* Ba3Ga(BO3)3 (space group R-3): r²SCAN in-plane (ab) hole effective mass 10 m_e, effective mass of holes in the c direction 18 m_e
* PaNH2 (space group Pmmn): r²SCAN m*h,a 0.30 m_e, hole effective mass along the b axis 0.33 m_e, effective mass of holes in the c direction 1.0 m_e